With PBEsol+DMFT, we obtain for the (100) facet of In₂MnTeO₈ [Cmmm] (slab thickness = 9.9 Å) a calculated VBM–CBM gap of 0.0 eV.
With PET-OMAD-S (machine-learned potential), we obtain for LaCdGa₂Al₄ [P4/mmm] a formation energy of -0.2 eV/atom.